DFT results

With GGA-PBEsol, we obtain for Ca4Ni4Al in C2/m a volume per atom of 19.8 Å³/atom.
With PET-OMat-S (machine-learned potential), we obtain for Ir2Co8NiRu in C2 a ΔHf of 0.06 eV per atom.
Calculations on CdZnTe2 in Amm2 with r2SCAN meta-GGA yield a density of states N(E) averaged over approximately EF ± 0.2 eV of 0.236 states/eV per atom and an average Fermi velocity of 5.197 10⁵ m/s.
Calculations on Fe6PtPd in Fm-3m with DFT-LDA yield a density of states N(E) averaged over approximately EF ± 0.2 eV of 1.583 states/eV per atom, a spin polarization P close to the Fermi level of -6.80 % and a max. atomic spin moment ms of 2.424 μ_B.